r2SCAN+rVV10 predicts that a film of bcc Mo(110) on orthorhombic BaSiO₃(001) (remark: this method failed a lab check: work of separation) has a W_sep of 0.854 J m⁻². r2SCAN+rVV10 gives Pnma ThS2(100) on P4mm BaTiO3(100), fit 2 a W_sep of 1.21 J m⁻², a shortest interatomic distance across the interface of 2.26 Å and an interface dipole barrier of 1.41 eV. r2SCAN+rVV10 predicts that a film of bcc Na(110) on tetragonal Mn₃Ga(112) has a W_sep of 1.19 J m⁻², a shortest interatomic distance across the interface of 2.83 Å and a contact potential difference Φ(Na) − Φ(Mn₃Ga) of -1.77 eV. r2SCAN+rVV10 gives Im-3m Mo(110) on C2/m Nb6C5(110) a W_sep of 4.48 J m⁻², a shortest interatomic distance across the interface of 2.15 Å and a contact potential difference Φ(Mo) − Φ(Nb₆C₅) of 1.20 eV. r2SCAN+rVV10 predicts that a film of hexagonal Tm(0001) on delafossite PtCoO₂(01-12) has a W_sep of 4.70 J m⁻², a shortest interatomic distance across the interface of 2.04 Å and a contact potential difference Φ(Tm) − Φ(PtCoO₂) of -1.54 eV. r2SCAN+rVV10 gives a film of tetragonal TeO₂(101) on tetragonal FeF₂(001) a W_sep of 0.848 J m⁻², a shortest interatomic distance across the interface of 1.99 Å and an interface dipole barrier of -0.416 eV. r2SCAN+rVV10 predicts that Pnma GeS(001) on Pm-3m SrZrO3(110) has a W_sep of 0.560 J m⁻², a shortest interatomic distance across the interface of 1.83 Å and an interface dipole barrier of 0.874 eV. r2SCAN+rVV10 predicts that P63/mcm Ti5Si3(10-10) on P63/mmc Ti(0001) has a W_sep of 4.38 J m⁻², a shortest interatomic distance across the interface of 2.54 Å and a contact potential difference Φ(Ti₅Si₃) − Φ(Ti) of -0.902 eV. r2SCAN+rVV10 predicts that a film of tetragonal Cu₂HgGeS₄(110) on rhombohedral RbHoS₂(10-11) has a W_sep of 0.626 J m⁻², a shortest interatomic distance across the interface of 2.16 Å and an interface dipole barrier of 2.05 eV. r2SCAN+rVV10 gives a film of zircon-type HfSiO₄(101) on trigonal HfS₂(0001) a W_sep of 0.499 J m⁻², a shortest interatomic distance across the interface of 2.78 Å and an interface dipole barrier of 0.729 eV. r2SCAN+rVV10 gives a film of zircon-type YVO₄(100) on trigonal Ge₂As₂Te₅(0001) a W_sep of 0.316 J m⁻², a shortest interatomic distance across the interface of 3.09 Å and an interface dipole barrier of 0.0609 eV. r2SCAN+rVV10 gives F-43m InSb(100) on P21/c ZrO2(11-1) a W_sep of 0.516 J m⁻², a shortest interatomic distance across the interface of 2.25 Å and an interface dipole barrier of 0.537 eV.